- ZrPtSSe3 (space group Cm): rVV10 G_Hill 18.53 GPa, E_VRH 47.65 GPa, Poisson's ratio from the Hill-averaged bulk and shear moduli 0.285
- Au4In3Sb3 (space group P3m1), Cd_Au defect (site 3 of 4), Cd doping level: 25%: DFT-PBEsol electronic density of states near the Fermi level (within about 0.4 eV) 0.415 states/eV per atom